DFT results

Formula, Case, Functional, Remark, Result
"bare, siloxane-bridged (0001) surface of α-quartz SiO2", "reaction H2 → H* + H* (dissociative adsorption), calculated in a cell of 1.44 square nanometers", RPBE//r²SCAN+rVV10, not checked against measurements, "adsorption energy before reaction (negative if bound) 0.01 eV; reaction energy (from the separated reactants to the product, at the best site found) 0.34 eV"
H-covered Ge(110) with one adatom bound to each topmost Ge, "etch step (*Ge)(*GeH)2Ge(OH) + HF(g) → (*Ge)(*GeH)GeF(OH) + *GeH2 (HF breaking the Ge-Ge chain bond), computational cell spanning 1.36 nm² in the surface plane", r²SCAN+rVV10, not checked against measurements, adsorption energy before reaction (negative if bound) -0.55 eV; reaction energy (from the separated reactants to the product) 0.43 eV